First-principles data

r2SCAN+rVV10 predicts that the lead tin telluride PbSnTe2 (space group R-3m) has a crystallographic density Dx of 7.31 g/cm^3, a decomposition energy ΔEd (compound minus competing phases) of 5 meV per atom and an energy of cohesion of 3.28 eV/atom.

DFT (r2SCAN) gives Mg2ZnAsN (space group P4/mmm) a crystallographic density Dx of 4.62 g/cm^3.